Computed values

Formula, Case, Theory, Remark, "Removal energy (at the easiest site found, with any ligands taken from the surface) [eV]"
"Si(100)-(2×1) bearing one H and one OH per dimer, with the OH groups lined up along one side of the row", "removal of one surface atom as SiH(g), cell area 1.18 nm²", r2SCAN+rVV10, not checked against measurements; an upper bound, 6.89